First-principles data

formula, case, functional, remark, result
missing nitrogen atom with 2 added fluorine atoms near the interface of Si3N4 with the polar faces of GaN, "Ga-face GaN(0001)/Si3N4, interface no. 1, 1.4 Å on the GaN side", TASK, one site in one model; the defect moves or rebonds away from this site; the same calculation in HSE06 missed its lab check, +1/-1 CTL relative to the GaN VBM 2.78 eV
oxygen-vacancy–hydrogen complex near the interface of SiO2-capped polar GaN, "GaN(0001)/a-SiO2, Ga face, interface 1, distance 5.8 Å into a-SiO2", DFT (r2SCAN), one site in one model; the passivant doesn't stay bonded at the defect; the defect moves or rebonds away from this site; the same calculation in HSE06 missed its lab check, +3/+1 CTL relative to the GaN VBM 1.35 eV